1. intermetallic Cu₈Al (space group #139): GGA-PBEsol computed electronic band gap 0.00 eV
2. CaPd2Zn2 (space group I4/mmm): HSE12 computed electronic band gap 0.00 eV
3. lanthanum yttrium silver telluride LaYAg₂Te₄ (space group #4): GGA-PBEsol computed electronic band gap 0.70 eV
4. intermetallic CrMn₂Ni (space group #225): r2SCAN meta-GGA computed electronic band gap 0.00 eV